Crystal  Space group  Method  Cell volume per atom [Å3/atom]
lanthanum orthoantimonate (LaSbO$_{4}$)  P2$_{1}$/c  r2SCAN+rVV10  13.8